First-principles data

DFT (PBEsol) predicts that LiAuF6 [#148] (ε_biax = +0.8% in the (0001) plane) has a strain along the (0001) plane normal of -0.553 %. DFT (PBE) predicts that IrMoO5 [#38] has a mean density of states in a window of roughly ±0.2 eV centred on EF of 0.265 states/eV per atom.